DFT results

We ran r2SCAN+rVV10 on the (010) surface of KSrPS4 (space group Pnma) (ending in half a plane of S over KSrPS2, from the bulk band edges) and found that its electron affinity (EA) is 3.03 eV.